- (101)-oriented alpha-cristobalite SiO₂ with 4.9 Q3 Si-OH surface sites per nm², band of the O-H stretch of weakly hydrogen-bonded OH bonded to Si (the higher in wavenumber of 2 such; 2 modes per cell) at the reacting site before the step O-H* + SiMe2(NMe2)2 → O-SiMe2(NMe2)* + HNMe2, 1.6 nm² cell: DFT (PBEsol) mean bond distance of the stretching bonds 0.979 Å